Simulation summary

r²SCAN gives a Ga atom (bonded to 4 O; 3.81 Å from the defect) at an O vacancy (charge 0; the missing O was bonded to 2 Ga and 1 Zn; nearest metals Ga at 2.3 Å, Zn at 2.7 Å, Ga at 3.1 Å, Ga at 3.2 Å and Zn at 3.5 Å) in InGaZnO₄ in the amorphous phase (remark: not checked against measurements; a learned potential made the glass; includes a lasting rearrangement of the glass; with the core hole its sign may differ) a ΔE_B(Ga 1s, initial state) with respect to the pristine-film Ga average of 0.52 eV and an initial-state Ga 1s core-level binding energy shift relative to the same atom in the defect-free structure of 0.13 eV.